First-principles data

r2SCAN+rVV10 gives initially bare InP(110), after adsorbing 6.1 HCl per nm² (1.47 nm² cell) (remark: a rebuilt layer, which a real surface needn't reach; this method missed its lab check on level shifts) a shift of the vacuum level from the unmodified surface, relative to the potential deep in the slab of 0.85 eV.